{"compound": "α-quartz SiO2", "space_group": "P3221", "system": "oxygen–tin complex (O_i–Sn_Si), charge +2, spin 1, about C1 symmetry, nucleus: O with 1 Si at 1.62 Å and 1 Sn at 1.94 Å, 2.61 Å from the atom with the most spin", "method": "r2SCAN on HSE06 geometries", "remark": "in a test radical the isotropic part was over 25% off the all-electron value", "a_iso(¹⁷O) [MHz]": -4.11, "anisotropic ¹⁷O hyperfine coupling constant b (A∥ = a + 2b) [MHz]": -3.28}
{"compound": "monoclinic HfO2", "space_group": "P21/c", "system": "interstitial O next to interstitial O, charge -1, spin 1/2, about C1 symmetry, nucleus: O with 1 O at 1.46 Å and 3 Hf at 2.17 to 2.79 Å, part of the defect, 4.48 Å from the atom with the most spin", "method": "DD-PBE0 on HSE06 geometries", "remark": "this charge is never the stable one", "a_iso(¹⁷O) [MHz]": 0.09, "anisotropic ¹⁷O hyperfine coupling constant b (A∥ = a + 2b) [MHz]": -0.09, "oxygen-17 quadrupole coupling constant (QCC) [MHz]": -18.7, "Voronoi atomic spin population ρ [electrons]": 0.000}